Simulation summary

compound	theory	interface energy per unit area [J/m2]
Sm on an AlAs(110) substrate	r2SCAN meta-GGA	-1.67
TiSi2 on a Si(111) substrate, with segregated Zn	r2SCAN meta-GGA	1.31
WC on an InGaP2(110) substrate	r2SCAN meta-GGA	2.37
MoSi2 on Si(110), with segregated H	r2SCAN meta-GGA	1.72
TaSi2 on a Si(100) substrate, with segregated B	r2SCAN meta-GGA	1.63
YNi3 on a c-BN(001) substrate	r2SCAN meta-GGA	3.46
W2B on Ge(110)	r2SCAN meta-GGA	2.05
LaPt2 on an AlGaN2(000-1) substrate	r2SCAN meta-GGA	1.50
NiZn on a ZnO(10-10) substrate	r2SCAN meta-GGA	1.22
YB12 on a 6H-SiC(0001) substrate	r2SCAN meta-GGA	1.54
Y5Ge3 on a GaN(000-1) substrate	r2SCAN meta-GGA	0.60
NbCo2 on a ZnO(0001) substrate	r2SCAN meta-GGA	-0.65
V3Si on a Si(111) substrate, with segregated Ga	r2SCAN meta-GGA	0.76
HfN on a GaN(0001) substrate	r2SCAN meta-GGA	0.03
OsB2 on c-BN(001)	r2SCAN meta-GGA	4.29
ZrIr2 on an AlN(0001) substrate	r2SCAN meta-GGA	1.96